wurtzite GaN (P63mc), interstitial Co, in the lowest form on its migration path; HSE (remark: the supercell may bias an open shell's anisotropy; not checked against measurements); P_min (q = +2, EF at VBM), lowest principal value of the elastic dipole tensor Pij (P > 0 for expansion): 8.9 eV; intermediate principal value of the elastic dipole tensor (positive = expansive) for charge state +2, Fermi level at the VBM: 16.8 eV; largest principal value of the elastic dipole tensor in charge state +2 with the Fermi level at the VBM (positive for lattice expansion): 16.8 eV
anatase TiO2 (I41/amd), Co on Ti's site, in its lowest form at each charge; DD-r²SCAN (remark: the supercell may bias an open shell's anisotropy; not checked against measurements); P_min (q = -2, EF at VBM), lowest principal value of the elastic dipole tensor Pij (P > 0 for expansion): 1.8 eV; intermediate principal value of the elastic dipole tensor (positive = expansive) for charge state -2, Fermi level at the VBM: 9.8 eV; largest principal value of the elastic dipole tensor in charge state -2 with the Fermi level at the VBM (positive for lattice expansion): 9.8 eV
alpha-Al2O3 (R-3c), Si-on-Al substitution (Si_Al), in its lowest form at each charge; HSE (remark: not checked against measurements); P_min (q = +1, EF at VBM), lowest principal value of the elastic dipole tensor Pij (P > 0 for expansion): -7.2 eV; intermediate principal value of the elastic dipole tensor (positive = expansive) for charge state +1, Fermi level at the VBM: -7.2 eV; largest principal value of the elastic dipole tensor in charge state +1 with the Fermi level at the VBM (positive for lattice expansion): 1.6 eV
β-Ga2O3 (C2/m), Li on Ga's site, in its lowest form at each charge; HSE (remark: the supercell may bias an open shell's anisotropy; not checked against measurements); lowest principal value of the force dipole tensor at defect charge q = 0 (positive when it dilates the crystal): 0.8 eV; middle principal value of the elastic dipole tensor Pij at q = 0 (positive = expands the crystal): 2.5 eV; largest eigenvalue of the defect force-dipole tensor at charge 0 (positive when the defect expands the lattice): 5.0 eV
monoclinic HfO2, Rh-on-Hf substitution (Rh_Hf), in its lowest form at each charge; HSE (remark: the supercell may bias an open shell's anisotropy; not checked against measurements); lowest principal value of the force dipole tensor at defect charge q = 0 (positive when it dilates the crystal): -11.3 eV; middle principal value of the elastic dipole tensor Pij at q = 0 (positive = expands the crystal): -2.3 eV; largest eigenvalue of the defect force-dipole tensor at charge 0 (positive when the defect expands the lattice): 2.7 eV
C (Fd-3m), H-As pair (H_i–As_C), in its lowest form at each charge; DD-r²SCAN (remark: the pair may not be bound); P_min (q = +1, EF at VBM), lowest principal value of the elastic dipole tensor Pij (P > 0 for expansion): 34.8 eV; intermediate principal value of the elastic dipole tensor (positive = expansive) for charge state +1, Fermi level at the VBM: 37.2 eV; largest principal value of the elastic dipole tensor in charge state +1 with the Fermi level at the VBM (positive for lattice expansion): 67.5 eV
wurtzite BeO (P63mc), Li on Be's site, in its lowest form at each charge; HSE (remark: not checked against measurements); P_min (q = +1, EF at VBM), lowest principal value of the elastic dipole tensor Pij (P > 0 for expansion): 6.2 eV; intermediate principal value of the elastic dipole tensor (positive = expansive) for charge state +1, Fermi level at the VBM: 10.6 eV; largest principal value of the elastic dipole tensor in charge state +1 with the Fermi level at the VBM (positive for lattice expansion): 11.5 eV
wurtzite AlN, vacancy-Y pair (V_Al–Y_Al), in the lowest form on its migration path; r²SCAN (remark: a rival form or path lies close; not checked against measurements); P_min (q = -3, EF at VBM), lowest principal value of the elastic dipole tensor Pij (P > 0 for expansion): -11.5 eV; intermediate principal value of the elastic dipole tensor (positive = expansive) for charge state -3, Fermi level at the VBM: 41.5 eV; largest principal value of the elastic dipole tensor in charge state -3 with the Fermi level at the VBM (positive for lattice expansion): 43.3 eV
m-ZrO2, Ge-on-Zr substitution (Ge_Zr), in its lowest form at each charge; r²SCAN (remark: not checked against measurements); P_min (q = -2, EF at VBM), lowest principal value of the elastic dipole tensor Pij (P > 0 for expansion): 7.4 eV; intermediate principal value of the elastic dipole tensor (positive = expansive) for charge state -2, Fermi level at the VBM: 9.1 eV; largest principal value of the elastic dipole tensor in charge state -2 with the Fermi level at the VBM (positive for lattice expansion): 17.9 eV
bixbyite In2O3, C-Al pair (C_O–Al_In), in its lowest form at each charge; DD-r²SCAN (remark: not checked against measurements); P_min (q = +4, EF at VBM), lowest principal value of the elastic dipole tensor Pij (P > 0 for expansion): 10.1 eV; intermediate principal value of the elastic dipole tensor (positive = expansive) for charge state +4, Fermi level at the VBM: 15.2 eV; largest principal value of the elastic dipole tensor in charge state +4 with the Fermi level at the VBM (positive for lattice expansion): 24.5 eV
rutile SnO2 (P42/mnm), Y on Sn's site, in its lowest form at each charge; HSEsol (remark: not checked against measurements); P_min (q = -1, EF at VBM), lowest principal value of the elastic dipole tensor Pij (P > 0 for expansion): 9.4 eV; intermediate principal value of the elastic dipole tensor (positive = expansive) for charge state -1, Fermi level at the VBM: 16.3 eV; largest principal value of the elastic dipole tensor in charge state -1 with the Fermi level at the VBM (positive for lattice expansion): 16.6 eV
diamond cubic Si (Fd-3m), substitutional Mn (Mn_Si), in its lowest form at each charge; DD-r²SCAN; lowest principal value of the force dipole tensor at defect charge q = 0 (positive when it dilates the crystal): 0.2 eV; middle principal value of the elastic dipole tensor Pij at q = 0 (positive = expands the crystal): 0.2 eV; largest eigenvalue of the defect force-dipole tensor at charge 0 (positive when the defect expands the lattice): 7.7 eV